1. wurtzite gallium mononitride in P63mc, #186, In-for-Ga substitution adjacent to a Li-for-Ga substitution (In_{Ga}–Li_{Ga}), charge 0, spin 1, about C1 symmetry, nucleus: Ga with 4 N at 1.92 to 1.95 Å, 1.95 Å from the atom with the most spin: DD-PBE0 on HSE06 geometries (remark: the isotropic part lacks core polarization) Fermi contact term for ⁶⁹Ga -50.0 MHz, b(⁶⁹Ga) (axial hf term, A∥ = a + 2b) 0.96 MHz
2. β-Ga2O3 in C2/m, Mo on Ga's site, charge +2, spin 1/2, on the Ga site with 6 O at a mean 2.00 Å, about Cs symmetry, nucleus: Ga with 4 O at 1.81 to 1.94 Å, 3.38 Å from the atom with the most spin: r²SCAN on HSE06 geometries (remark: the isotropic part lacks core polarization; in a test radical the isotropic part was over 25% off the all-electron value) Fermi contact term for ⁶⁹Ga 8.22 MHz, b(⁶⁹Ga) (axial hf term, A∥ = a + 2b) 0.44 MHz